Calculated properties

cubic CaAg2In (110) surface (Fm-3m, #225), 9.8 Å film | r²SCAN | mean nearest-neighbour distance 2.930 Å | extent of the slab's atomic coordinates along the surface normal 8.528 Å | shortest interatomic distance 2.881 Å
ruthenium diboride, (100) slab, about 10 Å thick, with Ir for the outermost Ru | GGA-PBEsol | mean nearest-neighbour distance 1.896 Å | separation of the outermost nuclei along the surface normal 8.554 Å | nearest-neighbour distance from a substitution site to the rest of the slab 2.068 Å
tetragonal Au5Zn4Al (110) surface (P4/mmm, #123), 8.9 Å film | r²SCAN | mean nearest-neighbour distance 2.690 Å | extent of the slab's atomic coordinates along the surface normal 7.180 Å | shortest interatomic distance 2.658 Å
monoclinic Ba3Ga2Si4 (110) surface (C2/m, #12), 7.9 Å film | r²SCAN | mean nearest-neighbour distance 2.716 Å | extent of the slab's atomic coordinates along the surface normal 7.037 Å | shortest interatomic distance 2.354 Å
hexagonal hafnium diboride (10-11) surface, 19.2 Å film | r²SCAN | mean nearest-neighbour distance 2.023 Å | extent of the slab's atomic coordinates along the surface normal 17.63 Å | shortest interatomic distance 1.766 Å
hexagonal ScZrSnC (11-20) surface (P-6m2, #187), 5.0 Å film | r²SCAN | mean nearest-neighbour distance 2.392 Å | extent of the slab's atomic coordinates along the surface normal 3.199 Å | shortest interatomic distance 2.122 Å
Au5BiS4 (P-1), (100) surface, 8.1 Å film | r²SCAN | mean nearest-neighbour distance 2.331 Å | extent of the slab's atomic coordinates along the surface normal 9.002 Å | shortest interatomic distance 2.282 Å
monoclinic Sr2SnS3 (001) surface (C2/c, #15), 11.9 Å film | GGA-PBEsol | mean nearest-neighbour distance 2.733 Å | extent of the slab's atomic coordinates along the surface normal 10.42 Å | shortest interatomic distance 2.601 Å
tetragonal Ti4CuGa5 (101) surface (P4/m, #83), 13.1 Å film | r²SCAN | mean nearest-neighbour distance 2.660 Å | extent of the slab's atomic coordinates along the surface normal 12.32 Å | shortest interatomic distance 2.554 Å
RhPt2Pd8 (C2/m), (001) surface, 5.9 Å film | r²SCAN | mean nearest-neighbour distance 2.640 Å | extent of the slab's atomic coordinates along the surface normal 5.041 Å | shortest interatomic distance 2.598 Å
tetragonal Hf4VC5 (110) surface (I4/mmm, #139), 9.1 Å film | r²SCAN | mean nearest-neighbour distance 2.174 Å | extent of the slab's atomic coordinates along the surface normal 6.990 Å | shortest interatomic distance 1.925 Å
monoclinic Pb3SSe2 (010) surface (P2_1/m, #11), 8.5 Å film | HSE | mean nearest-neighbour distance 2.791 Å | extent of the slab's atomic coordinates along the surface normal 6.537 Å | shortest interatomic distance 2.727 Å
cubic Mg2Sc6N (111) surface (Fm-3m, #225), 5.2 Å film | r²SCAN | mean nearest-neighbour distance 2.393 Å | extent of the slab's atomic coordinates along the surface normal 2.582 Å | shortest interatomic distance 2.176 Å
orthorhombic GaAl4PSb4 (100) surface (Imm2, #44), 4.3 Å film | HSE | mean nearest-neighbour distance 2.490 Å | extent of the slab's atomic coordinates along the surface normal 3.049 Å | shortest interatomic distance 2.295 Å
cubic Cr2CoGe (110) surface (F-43m, #216), 8.1 Å film | GGA-PBEsol (remark: doubtful) | mean nearest-neighbour distance 2.381 Å | extent of the slab's atomic coordinates along the surface normal 6.512 Å | shortest interatomic distance 2.296 Å
tetragonal Ti2GeO6 (001) surface (P4_2/mnm, #136), 4.4 Å film | HSE | mean nearest-neighbour distance 1.854 Å | extent of the slab's atomic coordinates along the surface normal 2.776 Å | shortest interatomic distance 1.843 Å